{"formula": "PrRh2Ge2", "sg": "I4/mmm", "xc": "r²SCAN", "electronic density of states at the Fermi level N(EF) [per eV per atom]": 0.54}
{"formula": "Sr₃Sc₂O₅Se", "sg": "P4/mmm", "xc": "r2SCAN shifted to the HSE06 gap", "RI (long-wavelength limit)": 2.06, "optical permittivity ε_opt": 4.23, "n(589 nm)": 2.12, "optical birefringence (λ → ∞)": 0.010, "589 nm birefringence": 0.014, "Abbe value": 25}
{"formula": "CaGeF₄", "sg": "Amm2", "xc": "r²SCAN", "a-axis hole mass mh,a [m_e]": 1.9, "mh* along c [m_e]": 4.6, "b-axis hole mass mh,b [m_e]": 5.3}
{"formula": "rubidium sodium strontium chloride (Rb₂NaSrCl₅)", "sg": "Cmc2₁", "xc": "r2SCAN+rVV10", "conduction-band effective mass along a [m_e]": 0.41, "electron mass parallel to the c-axis [m_e]": 0.46, "electron effective mass along [010] [m_e]": 0.48}
{"formula": "intermetallic MgNbRhIr", "sg": "F-43m", "xc": "r²SCAN", "4d-projected local density of states at the Fermi level per eV per niobium atom": 1.01, "4d-projected local density of states at the Fermi level per eV per rhodium atom": 1.16, "5d-projected local density of states at the Fermi level per eV per iridium atom": 0.68}
{"formula": "cesium calcium plutonium bromide (Cs₂CaPuBr₆)", "sg": "Fm-3m", "xc": "r2SCAN+U", "cesium electric field gradient (Vzz) [×10²¹ V/m²]": -0.02, "electric field gradient asymmetry η at the cesium nucleus": 0.00, "abs(CQ) for Cs [MHz]": 0.0016, "position of the highest-frequency peak in the cesium NQR spectrum [MHz]": 0.0004, "calcium electric field gradient (Vzz) [×10²¹ V/m²]": -0.046, "electric field gradient asymmetry η at the calcium nucleus": 0.00}
{"formula": "PtGeSe", "sg": "P2₁3", "xc": "r²SCAN", "germanium electric field gradient (Vzz) [×10²¹ V/m²]": 13.3, "electric field gradient asymmetry η at the germanium nucleus": 0.00, "abs(CQ) for Ge [MHz]": 63.0, "position of the highest-frequency peak in the germanium NQR spectrum [MHz]": 10.5, "selenium electric field gradient (Vzz) [×10²¹ V/m²]": -1.35, "electric field gradient asymmetry η at the selenium nucleus": 0.00}
{"formula": "intermetallic Mn₂Pd₆Ag", "sg": "C2/m", "xc": "r²SCAN", "elastic stiffness C46 [GPa]": -2.8}